Computed values

PBE+D3(BJ) run on TiSn2S6 (C2/m), freestanding sheet, 2 monolayers finished: avg. NN distance r_NN = 2.499 Å, thickness between the outermost atoms = 8.816 Å, average spacing between adjacent layers = 5.747 Å